Simulation summary

Al<sub>6</sub>NbTi<sub>5</sub> [Immm], Zn replacing Al (ZnAl) (next to 4 Al, 2 Nb and 6 Ti), 1 in 18 | r²SCAN+D3(BJ) | density of electronic states g(E) within roughly 0.4 eV on either side of the Fermi level: 0.725 states/eV per atom
Ga<sub>4</sub>PdRh<sub>3</sub>La<sub>2</sub> [C222] | mBEEF | density of electronic states g(E) within roughly 0.4 eV on either side of the Fermi level: 0.595 states/eV per atom
BaSr2Ca3 [P4/mmm] | PBEsol | density of electronic states g(E) within roughly 0.4 eV on either side of the Fermi level: 1.438 states/eV per atom
CuSrGe [P4/nmm], neutral Sr on the Cu site (SrCu), 24-atom cell | r²SCAN+SOC | density of electronic states g(E) within roughly 0.4 eV on either side of the Fermi level: 0.538 states/eV per atom